Simulation summary

- cubic NbC: PBEsol bulk modulus B 321 GPa; vs experimental value: bulk modulus = 296 GPa
- Sr2HfSnO6 (Fm-3m): PBE0@PBE theoretical minimum direct energy gap 6.540 eV
- MnCoPt3Ni3 (P-4m2), -2.25% biaxial strain in the (001) plane: WC net spin moment 0.0 μB/atom
- Bi2S3, 2D form: LDA (remark: without LO-TO splitting) ω_max(Γ) 289 cm^-1
- In2GaAlO6 (P-6m2), -0.5% biaxial strain in the (0001) plane: PBEsol length of lattice vector a 3.277 Å, length of lattice vector c 12.04 Å, crystallographic density Dx 6.264 g/cm³, average nearest-neighbor distance ⟨dNN⟩ 1.962 Å, shortest In–neighbor distance in the first coordination shell 2.179 Å, longest center-to-vertex distance in the In coordination polyhedron 2.180 Å
- LiNbO3 (C2/m): SevenNet-l3i5 (machine-learned potential) E − E(R-3c) 10.10 meV atom⁻¹
- L12 Au3Ag (Pm-3m): PBEsol density of electronic states g(E) within roughly 0.2 eV on either side of the Fermi level 0.266 states/eV per atom, polycrystalline shear modulus in the Voigt-Reuss-Hill approximation 30.73 GPa, Hill-averaged Young's modulus 86.62 GPa, elastic stiffness c11 183.0 GPa, elastic stiffness c12 147.8 GPa, elastic stiffness c44 44.63 GPa
- PbBr2, 2D form: PBEsol electron band mass 0.32 m_e